Ag2KPS4 (space group No. 121) | r²SCAN | formation energy from the elements: -0.6 eV/atom
inverse perovskite TlCa3N | GGA-PBE | magnetic moment per atom: 0.0 Bohr magnetons per atom
V2Cs6Br5F7 (space group No. 123) | r2SCAN+U | crystallographic density D_x: 4.45 g/cm³ | energy above the convex hull of competing phases: 34 meV/atom
PaCI (space group No. 166) | r2SCAN+rVV10 | volume per atom: 25 Å³/atom
PdNa2Te2 (space group No. 71) | r²SCAN | calculated bandgap energy: 0.1 eV
MnSrSbF (space group No. 129) | r²SCAN | m_net per magnetic atom (spins free to rotate): 0.00 Bohr magnetons
VIrO4 (space group No. 47) | r²SCAN | maximum atomic magnetic moment μ_max: 0.89 Bohr magnetons | magnetisation μ_0M: 0.00 T | magnitude of the spin polarisation P at the Fermi energy: 0.0 % | E(lowest non-FM order) − E(FM): -2 meV per magnetic atom
NdNaS2 (space group No. 166) | r2SCAN+rVV10 | volume per atom: 24 Å³/atom
Li4NF (space group P4/nbm) | HSE | calculated direct band gap: 3.06 eV | crystallographic density D_x: 1.80 g/cm³ | energy above the convex hull of competing phases: 33 meV/atom
LiReO4 (space group P63mc) | r2SCAN+U | magnetic moment per atom: 0.0 Bohr magnetons per atom
MnLaC (space group No. 129) | r²SCAN (remark: the magnetic order is undecided) | magnetic moment per atom: 0.6 Bohr magnetons per atom
rock-salt LiF, gap: HSE06 | the Bethe-Salpeter equation (on r2SCAN's bands, from HSE06's gap) | energy of the lowest optically active exciton (with E_g from HSE06): 9.33 eV
Be2LiBO4 (space group No. 31) | r²SCAN | K_0: 199 GPa
LaTiRuO6 (space group P42/m) | r²SCAN | crystallographic density D_x: 5.54 g/cm³ | energy above the convex hull of competing phases: 58 meV/atom | cohesion energy: 6.12 eV/atom
Li4LaAl8 (space group I4/mmm) | GGA-PBE | crystallographic density D_x: 2.81 g/cm³ | cohesion energy: 3.16 eV/atom | density of states at the Fermi level: 0.32 per eV per atom
NaMn2HO2 (space group Cmc21) | r²SCAN | magnetic moment per atom: 0.0 Bohr magnetons per atom
V2O4H (space group No. 26) | r2SCAN+U | formation energy from the elements: -2.2 eV/atom
wurtzite-derived Zn2PN3 | HSE | volume per atom: 10 Å³/atom
chalcopyrite NaPN2 | r²SCAN | crystallographic density D_x: 3.17 g/cm³ | energy above the convex hull of competing phases: -210 meV/atom | cohesion energy: 4.31 eV/atom
Cu3Mg5Sc (space group No. 21) | r²SCAN | crystallographic density D_x: 3.64 g/cm³ | energy above the convex hull of competing phases: 26 meV/atom | cohesion energy: 2.79 eV/atom | density of states at the Fermi level: 0.46 per eV per atom
tetragonal CuSrO2 | r2SCAN+rVV10 | magnetic moment per atom: 0.0 Bohr magnetons per atom
HfLi2Cs2Te4 (space group No. 21), gap: HSE06, wavelength: 589, thickness: 500 | an independent-particle absorption spectrum (r2SCAN+rVV10, shifted to HSE06's gap) | calculated absorption onset relative to the band gap: 0.59 eV | polarization-dependent absorption edge shift: 0.39 eV | absorption coefficient at 589 nm: 0.00 per μm | photovoltaic efficiency limit for an absorber thickness of 500 nm: 4.5 % | index of refraction n for 589 nm light: 2.40 | 589 nm birefringence: 0.023
GaFeK2O4 (space group No. 82) | r2SCAN+rVV10 | formation energy from the elements: -1.9 eV/atom
Ga2NiYb (space group No. 63) | r²SCAN | shear modulus μ: 39 GPa | modulus of elasticity: 102 GPa